Computed values

Rh2CuSi in P4/mmm by r2SCAN+SOC -> D(E) averaged from about 0.4 eV below to about 0.4 eV above E$_F$ 0.442 states/eV per atom
MnCN$_2$ in R-3m, P replacing N (P$_\text{N}$), on 1 of 16 sublattice sites by PBEsol+SOC -> net spin magnetic moment per cell 0.000 μB, maximum local spin moment 4.335 μB, highest atom-resolved orbital moment m$_L$ in absolute value 0.002 μB
Pd$_3$Pt$_5$Si$_2$Ge$_6$ in Pm, neutral Pt monovacancy (V$_\text{Pt}$) (next to 4 Ge, 2 Pd, 2 Pt and 2 Si), 32-atom host supercell, chemical potentials taken from the elemental phases by PBEsol -> E$_{form}$ 1.44 eV
ZnGa3Al12 in P4/mmm, Ge substituting for Al (site 3 of 5), 1 in 24 by r2SCAN+SOC -> ΔE$_{sub}$ 0.68 eV
Zr2NiAsP in P63/mmc, (11-20) surface, 3.8 Å film by r2SCAN -> D(E) averaged from about 0.2 eV below to about 0.2 eV above E$_F$ 0.866 states/eV per atom
FePt$_2$Ni in P4/mmm, Cd replacing Ni (Cd$_\text{Ni}$), doped with 12.5% cadmium by PBEsol -> D(E) averaged from about 0.4 eV below to about 0.4 eV above E$_F$ 0.941 states/eV per atom, spin polarization around the Fermi energy -54.92 %, net spin magnetic moment per cell 36.4 μB, maximum local spin moment 3.184 μB
Mo3WRu10Cu2 in Imm2 by PET-OMAD-S (machine-learned potential) -> G$_H$ 126.6 GPa, E$_{VRH}$ 330.9 GPa, highest phonon frequency at q = 0 for the cell used in the calculation 262.8 cm^-1, mixing enthalpy with respect to Amm2 W$_2$Ru$_5$Cu and Amm2 Mo$_2$Ru$_5$Cu 0.279 meV atom⁻¹, ν$_H$ 0.307, isotropic aggregate V$_P$ 6.074 km s⁻¹
Rh2AgGa2 in P4/mbm, neutral Rh-on-Ag antisite, 30-atom cell, from the pure elements by r2SCAN -> E$_{form}$ 0.21 eV